A-type Eu₂O₃, (0001) surface, thickness t = 6.0 Å by PBE -> E_surf 0.63 J m⁻²
KNaGeF₆ (No. 216), (110) surface, thickness t = 5.9 Å by PBE -> E_surf 0.29 J m⁻²
B3As2Sb (P3m1), (11-20) surface, 7.0 Å film by PET-OMAD-S+D3(BJ) (machine-learned potential) -> E_surf 1.77 J m⁻²
Cd₃SeTe₂ (No. 156), (112̄0) surface, thickness t = 8.9 Å by LDA -> E_surf 0.34 J m⁻²
NbTiO₄ (No. 65), (010) surface, thickness t = 6.8 Å by PBE -> E_surf 0.47 J m⁻²
wurtzite InP, (101̄0) surface, thickness t = 14.6 Å by PBEsol (remark: doubtful: it includes the strain energy of another functional's geometry) -> E_surf 0.59 J m⁻²; vs measured: InP (F-43m): surface energy 0.86 J/m² ((110) face, fracture surface energy)
Sc₂InN₃ (No. 164), (101̄0) surface, thickness t = 11.2 Å by rev-vdW-DF2 (remark: doubtful: it includes the strain energy of another functional's geometry) -> E_surf 3.04 J m⁻²
ordered PbSe₀.₅Te₀.₅ (No. 12), (100) surface, thickness t = 14.5 Å by MACE-MPA-0 (machine-learned potential) -> E_surf 0.23 J m⁻²
InSb, (110) surface, thickness t = 14.1 Å by MACE-MPA-0 (machine-learned potential) -> E_surf 0.41 J m⁻²
scheelite-type PbMoO₄, (001) surface, thickness t = 12.3 Å by PET-OMAD-S (machine-learned potential) -> E_surf 0.26 J m⁻²
TiTaRu₂ (No. 225), (110) surface, thickness t = 6.6 Å by PET-OMat-S (machine-learned potential) -> E_surf 2.22 J m⁻²
NdY (No. 166), (112̄0) surface, thickness t = 3.6 Å by MACE-MPA-0 (machine-learned potential) (remark: not the ground state) -> E_surf 1.02 J m⁻²
CrSi₂ (No. 181), (0001) surface, thickness t = 8.5 Å by SevenNet-0 (machine-learned potential) -> E_surf 1.51 J m⁻²
FeAs₂ (No. 58), (100) surface, thickness t = 13.1 Å by r²SCAN -> E_surf 2.29 J m⁻²
Ge₂N₂O (No. 44), (110) surface, thickness t = 11.8 Å by PBE+D3(BJ) (remark: doubtful: it includes the strain energy of another functional's geometry) -> E_surf 1.66 J m⁻²
rutile CrO₂ (No. 136), (001) surface, thickness t = 5.8 Å by SevenNet-l3i5 (machine-learned potential) -> E_surf 1.19 J m⁻²
MnP-type NiSi, (001) surface, thickness t = 5.5 Å by LDA -> E_surf 2.15 J m⁻²
Hf₂TiN₃ (No. 12), (100) surface, thickness t = 19.9 Å by vdW-DF-cx (remark: doubtful: it includes the strain energy of another functional's geometry) -> E_surf 2.06 J m⁻²
Mg₂AsI (No. 160), (112̄0) surface, thickness t = 11.2 Å by PBE -> E_surf 0.29 J m⁻²
AgAl (No. 166), (101̄1) surface, thickness t = 7.7 Å by PBE+D3 (remark: doubtful: it includes the strain energy of another functional's geometry) -> E_surf 1.26 J m⁻²
Pb5SSe4 (Immm), (100) surface, 4.4 Å film by PBE -> E_surf 0.16 J m⁻²
Ga₂AlP₂As (No. 156), (112̄0) surface, thickness t = 5.9 Å by PW91 (remark: doubtful: it includes the strain energy of another functional's geometry) -> E_surf 0.81 J m⁻²
gamma-TiCu (No. 129), (101) surface, thickness t = 8.3 Å by PBEsol (remark: doubtful: it includes the strain energy of another functional's geometry) -> E_surf 2.40 J m⁻²
4H-ZnS, (112̄0) surface, thickness t = 3.8 Å by LDA (remark: doubtful: it includes the strain energy of another functional's geometry) -> E_surf 0.53 J m⁻²
α-Al₂O₃, (0001) surface, thickness t = 6.6 Å by r²SCAN+D4 (remark: doubtful: it includes the strain energy of another functional's geometry) -> E_surf 1.90 J m⁻²; vs measured: Al2O3 (R-3c): mean surface energy 1 J/m² (from equilibrium with liquid nickel, sessile drop)
Hg₂ZnTe₃ (No. 44), (010) surface, thickness t = 13.8 Å by PBE -> E_surf 0.12 J m⁻²
fluorite-type PbF₂, (111) surface, thickness t = 6.9 Å by LDA (remark: doubtful: it includes the strain energy of another functional's geometry) -> E_surf 0.29 J m⁻²
RhCuAl₄ (No. 97), (100) surface, thickness t = 6.0 Å by r²SCAN (remark: doubtful: it includes the strain energy of another functional's geometry) -> E_surf 1.62 J m⁻²
alpha-quartz SiO₂ (No. 154), (0001) surface, thickness t = 7.3 Å by vdW-DF -> E_surf 2.37 J m⁻²; vs measured: SiO2 (quartz, P3121): mean surface energy 0.78 J/m² (powder)
c-BN, (110) surface, thickness t = 6.4 Å by PBE -> E_surf 2.80 J m⁻²
InGaAlAs₃ (No. 156), (112̄0) surface, thickness t = 8.3 Å by PBEsol+D3 (remark: doubtful: it includes the strain energy of another functional's geometry) -> E_surf 0.77 J m⁻²
CuInSe2 (R3m), (11-20) surface, 8.2 Å film by LDA (remark: doubtful: it includes the strain energy of another functional's geometry) -> E_surf 0.45 J m⁻²